formula  symmetry  system  method  remark  result  measured
Ag2SiSe3  Cmc21, orthorhombic  -  revTPSS  -  hole mass (harmonic mean over directions) 0.692 m_e  -
FePtNi2  I4/mmm  neutral Pt vacancy, 32-atom cell, from the pure elements  DFT-HSE06  doubtful: it includes the strain energy of another functional's geometry  defect formation energy 2.07 eV  -
Ti3Nb2C2N3(001) surface  I4/mmm, tetragonal  10.8 Å film  DFT-HSE06  -  computed band gap 0.00 eV  -
ordered Mg0.4Zn0.6S0.8Te0.2(11-20) surface  R3m, rhombohedral  5.9 Å film  r2SCAN+rVV10  -  ionization energy 5.98 eV  -
La2Pt4Al3Si  C222, orthorhombic  gallium-for-platinum substitution (site 3 of 3), 1 in 12  DFT-r2SCAN  -  lattice constant a 6.177 Å; lattice constant b 6.096 Å; lattice constant c 10.22 Å; mean distance from the doped site to its 5 nearest neighbours 2.613 Å; change in volume per atom 0.437 %  -
SnTiNb2S8  C2  sheet, 2 layers  BEEF-vdW  -  ionization energy 5.70 eV  -
Ag3Al5  P3m1, trigonal  zinc-for-aluminum substitution (site 6 of 10), 3.33% Zn  DFT-HSE06  doubtful: differences from other cells or methods may come from unequal k-meshes, smearings or other settings  density of states within about 0.4 eV of the Fermi level 0.311 states/eV per atom  -
Ta2V3Re6Si  Amm2, orthorhombic  -  DFT-PBEsol  -  computed band gap 0.00 eV  -
Ti3TaMn2  -  (101) slab, about 11 Å thick (on the ordered crystal's own axes), with Cu for the outermost Mn  DFT-PBEsol  -  work function 3.99 eV  -
K2HgSnTe4  I-42m, tetragonal  -  DFT-PBEsol  -  bulk modulus 19 GPa  -
MnAlSi  P4/nmm  -  optB86b-vdW  doubtful: it includes the strain energy of another functional's geometry  energy of formation -0.31 eV/atom  -
NaLiTe(010) surface  Pnma, orthorhombic  11.4 Å film  rSCAN  -  electron affinity 2.37 eV  -
chalcopyrite magnesium silicon phosphide  -  molybdenum-for-magnesium substitution, 25% Mo  HISS  doubtful  computed widest gap near the Fermi level 0.949 eV  undoped MgSiP2 (chalcopyrite, I-42d): band gap = 2.03 eV (298 K, pseudodirect, E perpendicular to c, photoconductivity)
SrBi2O6  P-31m, trigonal  niobium-for-bismuth substitution, 25% Nb  DFT-r2SCAN  doubtful: two programs disagree under PBEsol  median energy of the optical transitions 7.276 eV  -
VRu2Ga  P42/mmc  -  DFT-r2SCAN  -  energy of formation -0.49 eV/atom  -
Na2ZrF6  P-31m  neutral O interstitial, 27-atom cell  DD-r2SCANH  -  computed widest gap near the Fermi level 10.85 eV; computed gap between filled and empty levels 10.85 eV  -